Calculated properties

compound  symmetry  case  theory  remark  result
YNbO4  Cmmm, #65  -  DFT (LDA)  -  directionally averaged hole effective mass (harmonic mean) 2.047 m0
YTaO4  P21, #4  -  DFT-PBEsol  -  directionally averaged hole effective mass (harmonic mean) 1.880 m0
In2ScAlN4  Pm  -  DFT-PBEsol  doubtful  directionally averaged hole effective mass (harmonic mean) 0.386 m0
HgZnS2  Cm  +1.6% biaxial strain in the (001) plane, other dimensions held  DFT-PBEsol  -  directionally averaged hole effective mass (harmonic mean) 0.142 m0
PtSe2  -  two-dimensional crystal, uniaxial strain of -2.4% in the sheet plane, transverse to the shortest primitive vector  GFN1-xTB (tight binding)  -  directionally averaged hole effective mass (harmonic mean) 1.534 m0; strain energy per atom 3.329 meV per atom; 2D uniaxial stress σ (positive in tension) -1.107 N/m
KCrAs2S7  C2  +0.8% biaxial strain in the (001) plane  DFT-PBEsol  doubtful  directionally averaged hole effective mass (harmonic mean) 3.130 m0
SnPBr  P3m1, #156  -  PBE+D3(BJ)  -  directionally averaged hole effective mass (harmonic mean) 0.479 m0
GeTiO3  R-3, #148  -  MS2  -  directionally averaged hole effective mass (harmonic mean) 0.599 m0